Computed values

At the hybrid DFT (HSE06) level, monoclinic Bi1 Ca1 Cl1 O2(010) (P2$_1$/m) (8.2 Å thick) shows a calculated band gap of 4.34 eV.
At the HISS level, a slab model of the (010) surface of La2 Pd2 Rh1 Sn3 Y1 (t$_{film}$ ≈ 13 Å, surface ∥ parent {10-10}_hex) shows a calculated band gap of 0.00 eV.
According to DFT (r2SCAN), orthorhombic Al2 Sn2 Sr3(100) (Immm) (6.7 Å thick) has a calculated band gap of 0.00 eV.
According to hybrid DFT (HSE06), monoclinic ordered Cd$_{0.2}$Zn$_{0.8}$S$_{0.4}$Te$_{0.6}$(010) (Cm) (4.2 Å thick) has a calculated band gap of 3.35 eV.